First-principles data

Task: estimate the r2SCAN + T-matrix and Boltzmann transport result for As on C's site in 3C-SiC [F-43m] (charge +1, no free-carrier scattering, 1e20 defects/cm³) (remark: this method missed its lab check on dopants that give free carriers; the defect's scattering is probably a little low; may not be converged in the phonon mesh).
Answer: lattice thermal conductivity at 300 K (with only the defect's force-constant change) 364 W/(m K)